Crystal; Symmetry; Method; Calculated onset above band gap [eV]; Onset of direct absorption at 10 per μm [eV]; Direct absorption at 589 nm [per μm]; Efficiency of an ideal solar cell 0.5 μm thick by direct absorption [%]
rhombohedral PuLi2Rb2O6; R-3m; r²SCAN shifted to the HSE06 gap; 0.07; 3.65; 0.00; 8.5
monoclinic ScRbGeS3; P21/m; r²SCAN+rVV10 shifted to the HSE06 gap; 0.09; 2.59; 4.2; 24.0
Au2P7; C2/m; r²SCAN shifted to the HSE06 gap; 0.48; 1.76; 17; 21.6
triclinic C28H40Cl4N2Nb; P1; r²SCAN+rVV10 shifted to the HSE06 gap; 0.92; 2.42; 0.28; 7.0
orthorhombic Ni3K2S4; Fmmm; r²SCAN shifted to the HSE06 gap; 0.38; 2.84; 0.00; 10.0
rhombohedral WLi6KO6; R-3m; r²SCAN+U shifted to the HSE06 gap; 2.53; 4.43; 0.22; 3.2
monoclinic In2O3; C2/m; r²SCAN shifted to the HSE06 gap; 0.15; 3.78; 0.00; 8.5
monoclinic RhCuS2; P21/m; r²SCAN shifted to the HSE06 gap; 0.40; 2.11; 9.4; 16.9